DFT results

- ThFe2AlC (Cmcm): r2SCAN shear modulus 64 GPa, Young's modulus 164 GPa
- Zr2MoN3 (P-62m): r2SCAN shear modulus 144 GPa, Young's modulus 363 GPa